Within PBEsol+DMFT, the point defect Ca_La in perovskite LaNiO3 (R-3c) (site fraction 1/8) is found to have a largest lasting magnetic moment of any d shell in the paramagnetic regime of 0.527 Bohr magnetons and an instantaneous d-shell moment (maximum over sites) of 1.334 Bohr magnetons.